crystal	symmetry	method	result
tetragonal CoMo2Ni3GeSi5	P4mm	DFT-PBEsol	average DOS within approximately ±0.4 eV of the Fermi level 0.556 states/eV per atom; DOS spin polarization near E_F -6.97 %; largest local spin magnetic moment μ_spin 0.268 μ_B
FePd4Si2	R-3m	BLYP	net spin moment 0.39 μB/atom